Computed values

When CuSbTe$_{2}$ [P3m1] is calculated with PET-OMat-S (machine-learned potential) (remark: without LO-TO splitting), the highest-frequency Γ mode without LO–TO splitting is 179 cm-1.